First-principles data

The reaction B-O-H* + Hf(NMe2)4 → B-O-Hf(NMe2)3* + HNMe2 (next cycle's ligand exchange; following O-H* + BCl3 → O-BCl2* + HCl and then O-BCl2* + H2O → O-BCl(OH)* + HCl and then O-BCl(OH)* + H2O → O-B(OH)2* + HCl; the grafted B is bonded to one O of the surface) on α-cristobalite SiO2(101) surface with a single-silanol density of 4.9 nm⁻² (surface supercell of 1.63 nm²) was studied in RPBE//r2SCAN+rVV10 (remark: not checked against measurements), where its adsorption energy before reaction (negative if bound) equals -0.21 eV, its reaction energy (from the separated reactants to the separated products) equals 0.53 eV, its reaction energy (from the separated reactants to the separated products, at the best site found) equals -0.27 eV, its reaction energy (from the separated reactants to the adsorbed products, before desorption) equals -0.84 eV and its desorption energy of the gaseous product equals 1.38 eV.